DFT results

When a (101) slab of V5Pt4Ni (P4/mmm, #123) (5.3 Å slab) is calculated with BEEF-vdW, the density of electronic states g(E) within roughly 0.2 eV on either side of the Fermi level is 1.098 states/eV per atom.